Calculated properties

Calculations on the atomic N adsorbate on the IrAl (110) facet terminated by both Al and Ir (least tightly bound of 3 adsorbed N per cell (5.9 per nm²), on its energetically most favorable site, with the others kept on the surface) with rev-vdW-DF2 (remark: the layer reconstructs the surface, and other reconstructions may be lower; metastable, as a structure with two adatoms bonded lies lower) yield a largest shift in a host atom's position caused by all nitrogen atoms in the cell of 1.46 Å and an E_strain of the host lattice (whole cell, due to all N atoms) of 2.57 eV.
Calculations on gaseous CHFClI (name: chlorofluoroiodomethane) with G0W0@ωB97X-D3(BJ)//ωB97X-D3(BJ) (remark: not checked against measurements) yield an E_B of occupied level 9 (numbered from the HOMO, degenerate levels grouped) of 21.3 eV, an E_B of occupied level 10 (numbered from the HOMO, degenerate levels grouped) of 23.3 eV, an E_B of occupied level 11 (numbered from the HOMO, degenerate levels grouped) of 27.2 eV and an E_B of occupied level 12 (numbered from the HOMO, degenerate levels grouped) of 38.8 eV.
With r²SCAN+rVV10 with PBEsol's Born charges and ε∞, we obtain for CaO in the rock-salt structure with Zn occupying 8 of the 16 Ca sites in the cell (one special quasirandom structure, stress-free geometry, space group P1, pseudocubic a ≤ b ≤ c, mechanically clamped single domain at 0 K) (remark: this method missed its lab check) a smallest principal value of the zero-frequency dielectric tensor of 18.7, a middle principal value of the diagonalised static permittivity tensor of 21.1 and a static relative permittivity ε_r (maximum principal value) of 37.7.
With r²SCAN+rVV10, we obtain for a Si atom (in Cl2Si; bonded to 2 Cl, and to 3 Pd of the surface) of reacted SiH2Cl2 (split into Cl2Si (on Pd) and 2 × H (on Pd)) on bare (111)-oriented palladium surface (surface coverage 0.95 nm⁻²) (remark: other products may be lower) a length of the shortest silicon–chlorine bond of 2.06 Å, a longest Si-Cl bond distance of 2.09 Å, a d_min(Si_ads–Pd_surf) of 2.25 Å, a longest adsorbate–surface Si–Pd bond of 2.61 Å and a height z (z = 0 at the top heavy atom of the adsorbate-free surface) of 1.8 Å.
Calculations on Ca on Al's site next to Hf on Al's site in wurtzite AlN [P63mc] (charge +1, spin 1/2, about C1 symmetry, nucleus: Al with 4 N at 1.85 to 1.94 Å, 1.94 Å from the atom with the most spin) with PBEsol on HSE06 geometries (remark: the isotropic part lacks core polarization) yield an isotropic hyperfine parameter a for ²⁷Al of -14.6 MHz and a ²⁷Al anisotropic hyperfine constant b (A∥ = a + 2b) of 0.61 MHz.
Calculations on the etch step HBr(g) → Br (on 1 Al) + H (on 1 O) (HBr splitting its H-Br bond, starting over Al and O) on hydroxylated α-Al2O3(1-102) with 4.1 μ1-OH and 4.1 μ-OH per nm² (1.22 nm² surface cell) with rev-vdW-DF2//r²SCAN+rVV10 (remark: not checked against measurements) yield a relative energy of the product (separated reactants = 0) of -1.63 eV.
Calculations on the reaction H(surface) + 1/2 I2(g) → I(surface) + 1/2 H2(g) on Si(110) with one H on every top Si atom after H→I exchange of 7.2 per nm² (1.25 nm² surface cell) with HSE06//r²SCAN+rVV10 (remark: r2SCAN+rVV10 missed its lab check on metals; a rebuilt layer, which a real surface needn't reach) yield an integral reaction energy at this coverage, averaged from zero coverage of -0.45 eV.
Calculations on the aqueous cleavage of the Si-Si bond of SiH(SiH3)2-SiH3 (a cluster model of silicon) by HF2⁻ (1 further explicit water, etchant at 1 mol/L, associative path) with r²SCAN-D4/SMD//B3LYP-D4 (remark: this method missed its lab check; in ωB97M-V/SMD it lies below a neighboring minimum, so is no barrier from that side; with so few waters the separated reactants lie too high, so the etchant seems too reactive) yield a relative Gibbs energy of the third transition state (hydrogen transfer, 25 °C, separated reactants = 0) of 99.8 kJ/mol.
With r²SCAN-D4//ωB97X-D3(BJ), we obtain for the gas-phase protolysis SiH2ClOCH3 + CH3OH → SiH2(OCH3)2 + HCl (remark: the same calculation in ωB97M-V missed its lab check on activation energies; part of the path wasn't followed, so the barrier may be higher) an enthalpy of activation at 298 K (singlet pathway, from separated reactants) of 37.6 kJ/mol.
Calculations on the reaction Si2H6* → 2 SiH3* on Si-terminated TaSi2(10-12) precovered with 7.9 CH3O per nm² (1.53 nm² cell) with harmonic transition-state theory on r²SCAN+rVV10//rev-vdW-DF2 (remark: the same calculation in rev-vdW-DF2 missed its lab check on clean surfaces' barriers; the surface itself rearranges; the layer rearranges into a lower form than its reference; an adsorbed state may be short-lived; it may split as it lands; the layer has a lower arrangement that the search missed; counts from the reactant's rearranged layer; the top may be too high, as its layer is in a higher form than the reactant's; the search may have missed a lower arrangement of the layer; may include a further rebuilding of the surface) yield a base-10 logarithm of the forward reaction rate constant in s⁻¹ at 200 °C of -7.2, a base-10 logarithm of the forward reaction rate constant in s⁻¹ at 300 °C of -4.3 and a base-10 logarithm of the forward reaction rate constant in s⁻¹ at 400 °C of -2.2.
Calculations on the reaction AlCH3(g) → AlCH3* (adsorption of a growth species) on InN(11-20) surface without adsorbates (1.40 nm² surface cell) with r²SCAN+rVV10 (remark: not checked against measurements) yield an adsorption energy E_ad (more negative means stronger binding) of -3.57 eV.
With PBEsol, we obtain for the band of the umbrella of CH3 bonded to Al and Hf (one mode per cell) at the reacting site after the step O-H* + AlMe3 → O-AlMe2* + CH4 on hydroxylated monoclinic HfO2(-111), with 2.3 terminal OH and 2.3 bridging OH per nm² (1.3 nm² cell) (remark: such values missed their lab check in r2SCAN+rVV10; the product may have lower forms) a harmonic frequency of 1209 1/cm.
With r2SCAN, we obtain for a Ga atom (bonded to 4 O; to 5 O without the defect; 2.57 Å from the defect) at an O vacancy (charge 0; the missing O was bonded to 1 In and 2 Ga; nearest metals In at 1.7 Å, Ga at 1.8 Å, Ga at 2.6 Å, Ga at 3.1 Å and In at 3.8 Å) in amorphous 3:2:1 indium-gallium-zinc oxide (remark: not checked against measurements; a learned potential made the glass; with the core hole its sign may differ) an initial-state contribution to the Ga 1s binding energy shift from the average over Ga atoms in the defect-free film of 0.31 eV and a ΔE_B(Ga 1s, initial state) with respect to the same site in the defect-free cell of 0.32 eV.
With HISS, we obtain for the point defect Hg_In in c-indium oxide (In site with O coordination number 6 and average bond distance 2.19 Å, supercell moment 0 μB for charge +1, 1 μB for charge 0) (remark: a lower electronic state was found; such values missed their lab check) an E_rel (q = +1, from the q = 0 geometry) of 1.02 eV, a Huang–Rhys S of the final charge state +1 after a vertical transition at the geometry of charge state 0 of 22, an effective phonon frequency ħΩ for charge state +1 in the +1/0 configuration coordinate diagram of 42 meV, an E_rel (q = 0, from the q = +1 geometry) of 1.21 eV, a Huang–Rhys S of the final charge state 0 after a vertical transition at the geometry of charge state +1 of 29 and an effective phonon frequency ħΩ for charge state 0 in the +1/0 configuration coordinate diagram of 38 meV.
Calculations on a C atom (in C3H5O2; bonded to 3 H and C) of reacted EtCOOH (split into C3H5O2 (on Zr) and H (on O)) on pristine monoclinic ZrO2(-111) (surface coverage 0.75 nm⁻²) with r²SCAN ΔSCF on r²SCAN+rVV10 geometries (remark: not checked against measurements; other products may be lower) yield a C 1s XPS binding-energy shift relative to C bonded to 3 H and C in propionic acid vapor of -0.86 eV, an initial-state part of the C 1s shift (relative to C bonded to 3 H and C in gaseous EtCOOH) of 0.23 eV and a final-state (screening) part of the C 1s shift (relative to C bonded to 3 H and C in gaseous EtCOOH) of -1.09 eV.
Calculations on an In atom (bonded to 6 O; 3.29 Å from the defect) at interstitial H (charge -1; as H on metal; nearest metals In at 1.8 Å, In at 2.0 Å, Ga at 2.9 Å, In at 3.1 Å and In at 3.3 Å) in non-crystalline In-Ga oxide of metal composition In:Ga = 3:1 with LAK on r²SCAN geometries (remark: such values missed their lab check, which had only other elements; a learned potential made the glass; usually not the lowest form at this charge; the sign means little, as η is near 1) yield a quadrupole coupling constant C_Q of ¹¹⁵In of 241 MHz.
Calculations on rutile GeO2 (P42/mnm) doped with Sb on 6.25% of the Ge sites (2.2×10²¹ cm⁻³) (regularly spaced neutral dopants, constrained to the pristine r2SCAN cell, no SO coupling) with TASK on r²SCAN geometries (remark: the same calculation in HSE06 missed its lab check) yield an optical band gap widening of the undoped host with the same number of electrons in the rigid-band model of 1.802 eV, an optical effective mass for the same electron doping modeled by a rigid Fermi-level shift in the undoped host of 0.562 m₀ and a ħω_p (unscreened, undoped host in the RBA, equal electron density) of 2.34 eV.
Calculations on the gas-phase abstraction pathway from IrCl(CO)3 + SiCl3 to Ir(CO)3 + SiCl4 with r²SCAN-D4//ωB97X-D3(BJ) (remark: the same calculation in ωB97M-V missed its lab check on activation energies; strong spin-orbit coupling is left out) yield an activation enthalpy at 298 K relative to the separated reactants on the doublet surface of -56.6 kJ/mol.
Calculations on Bi diffusion via vacancies in tantalum hemicarbide (Ta2C) [P-3m1] (on the Ta sublattice, in a pair with one Ta vacancy) with PBEsol on r²SCAN geometries (remark: not checked against measurements; activation energies built on it missed their lab check) yield an in-plane migration barrier, (001) plane of 5.43 eV, an upper limit on the migration energy for diffusion in all three dimensions of 7.41 eV and a highest saddle-point energy for solute jumps, relative to the most stable solute–vacancy pair of 5.43 eV.
Calculations on HfO2 + 12.5 at.% Al (cation basis), orthorhombic Pbca, antipolar, with 3.12% of O sites empty to balance the dopant charge (epitaxially strained to the (111) plane of the polar phase at +2% biaxial strain, in its own lowest-energy orientation, single Hf28Al4O62 SQS) with PBEsol (remark: not checked against measurements) yield a pseudocubic short-axis length of 4.996 Å, an intermediate-length cell edge in the pseudocubic setting of 5.081 Å and a longest cell edge in the pseudocubic setting of 5.219 Å.
Calculations on a single Ir adatom on bare C54-TiSi2(001) with r²SCAN+rVV10 (remark: a lower site may have been missed; the thin slab distorts; the surface is metastable, as it has a lower form) yield a closest Si separation at the diffusion saddle point (lowest-barrier hop) of 2.22 Å, a height above the topmost atom of the clean surface at the saddle point of the lowest-barrier hop of 1.16 Å, a net Bader charge at the saddle point of the lowest-energy hopping path of -1.46 e and a magnitude of the Hirshfeld atomic spin population N↑ − N↓ of the adatom at the easiest hop's saddle point of 0.00 Bohr magnetons.
Calculations on a surface Ga atom (bonded to 5 O and F; 2.9 Å below the adsorbate-free surface's top heavy atom) beside reacted SiMe3Cl (split into C3H9Si (on F) and Cl (on Ga)) on fluorinated β-Ga2O3(010) (terminal F 2.9 nm⁻², bridging F 8.7 nm⁻²) (surface coverage 0.73 nm⁻²) with PBEsol ΔSCF on r²SCAN+rVV10 geometries (remark: its lab check passed, but had no case like this; the surface is metastable, as it has a lower form; other products may be lower) yield a Ga 2p3/2 BE shift from the substrate signal of 0.00 eV.
With rev-vdW-DF2, we obtain for ZrSSe (S/Zr/Se, bottom to top) atop monolayer ZrS2, AbC CaB stacking (stacking listed bottom to top, anions in uppercase, layers strained to a common in-plane lattice constant) (remark: not checked against measurements) an electrostatic potential offset between vacuum plateaus (top minus bottom) of -20.2 mV.
Calculations on the ligand transfer F* + SiHCl(CH3)2 → Cl* + SiHF(CH3)2, which hands Cl to a top Ca atom (originally bonded to 7 F) on CaF2 surface with (111) orientation (1.52 nm² surface cell) with rev-vdW-DF2//r²SCAN+rVV10 (remark: not checked against measurements) yield an adsorption energy before reaction (negative if bound) of -0.33 eV, a ΔE (separated reactants → separated products) of -0.47 eV, a ΔE from separated reactants to adsorbed products, prior to desorption of -0.82 eV and a reaction energy of the product desorption step of 0.35 eV.
Calculations on the reaction Sr-O + HCl → Sr-Cl + H-O of one molecule with one Sr-O bond in non-crystalline SrTiO3 (for one 2.48 Å bond chosen for a low-energy transition state, attacked Sr bonded to 7 O, leaving O bonded to 1 Ti and 3 Sr at 96°, 98° and 156° to that bond) with r²SCAN+rVV10 (remark: this method missed its lab check on reaction energies; a learned potential made the glass; other bonds change too; the search is unsure in glasses with a metal; the molecule falls apart with no barrier; the attacked bond doesn't fully break) yield a ΔG_r (T = 25 °C, p_i = 1 bar for every gas) of -1.34 eV, a ΔG_r (T = 400 °C, p_i = 1 bar for every gas) of -0.75 eV and a ΔG_r (T = 900 °C, p_i = 1 bar for every gas) of 0.01 eV.
With r²SCAN+rVV10, we obtain for the reaction O-H* + O-Al(NMe2)2* → (O)2Al(NMe2)* + HNMe2 (later ligand exchange; following O-H* + Al(NMe2)3 → O-Al(NMe2)2* + HNMe2; the grafted Al is bonded to one O and one OH of the surface) on a-SiO2 slab with a surface OH concentration of 4.1 per nm² (1.45 nm² supercell) (remark: this method missed its lab check on barriers; may be largely strain; one patch of a glass that a learned potential made) a forward activation energy E_a (from the initial state) of 0.20 eV and a ΔE‡_rev (adsorbed products → TS) of 0.68 eV.
With r²SCAN+rVV10, we obtain for the reaction AsH2C(CH3)3(g) + CH3* → AsHC(CH3)3* + CH4(g) (exchange with a surface group; the molecule's H atom bonds to the surface group's C atom, and the rest of the molecule stays on the surface) at a surface In atom on otherwise bare InP(110) (neighbouring P atom carrying H, lateral cell area 1.47 nm²) a zero-point vibrational energy (ZPVE) correction to the barrier height, measured from the adsorbed state of -0.07 eV, a ZPE(TS) − ZPE(separated reactants) of -0.06 eV, a zero-point correction to E_ads before reaction of 0.01 eV and a zero-point energy correction to the reaction energy from the separated reactants to the separated products of 0.04 eV.
Calculations on an ordered monolayer of the thiol C10H5F17S (R-SH → RS* + H*, R = 1H,1H,2H,2H-perfluorodecyl, H* on a surface anion) on clean rutile TiO2(110) slab with optB88-vdW on rev-vdW-DF2 geometries (remark: this kind of calculation missed its lab check; sensitive to the slab's thickness; at one density or more, protons moved, so the layer isn't quite the equation's product) yield a surface density that minimises the energy per adsorbed molecule (2.09, 2.61 and 3.49 compared) of 2.09 molecules/nm².
With PBE0-D3(BJ) on r²SCAN+rVV10 geometries, we obtain for the reaction Si-O + HBr → Si-Br + H-O of one molecule with one Si-O bond in non-crystalline HfSiO4 (at one 1.61 Å bond between the attacked Si (bonded to 4 O) and the leaving O (bonded to 1 Si and 1 Hf, bond angle 109°), selected for its low transition state) (remark: a learned potential made the glass) a calculated E_g (Γ point, unreacted cell without the molecule) of 6.72 eV.
Calculations on the reaction Si-O + H2S → Si-SH + H-O of one molecule with one Si-O bond in amorphous SiOCN with 11 at.% H (Si40O40N18C10H14 model) (one site chosen for a low-lying TS, d(Si–O) = 1.63 Å, ∠Si–O–Si = 144°, 4 O on the attacked Si, 2 Si on the leaving O) with transition-state theory on r²SCAN+rVV10 (remark: not checked against measurements; the glass is a bond-switching model; no tunnelling or back reaction) yield a log10 of the pre-exponential factor in s⁻¹ at 900 °C, including the zero-point contribution of 11.5.
Calculations on the reaction La-O + HF → La-F + H-O of one molecule with one La-O bond in non-crystalline La2Hf2O7 (lowest-lying among such bonds considered) with r²SCAN on r²SCAN+rVV10 geometries (remark: the same calculation in r2SCAN+rVV10 missed its lab check on reaction energies; a learned potential made the glass; the search is unsure in glasses with a metal) yield a ΔE_r with respect to the isolated gas molecule and the empty glass host (exothermic if < 0) of -2.08 eV.
Calculations on the Sr_Hf-W_Hf complex in HZO (HfZrO4) [Pc] (polar orthorhombic phase, Hf and Zr in alternate (001) planes, charge +1, spin 1/2, about C1 symmetry, nucleus: Zr with 7 O at 2.03 to 2.29 Å, 4.02 Å from the atom with the most spin) with PBEsol on HSE06 geometries (remark: this charge is never the stable one; the isotropic part lacks core polarization) yield an axial hyperfine parameter b of ⁹¹Zr (defined by A∥ = a + 2b) of -5.78 MHz.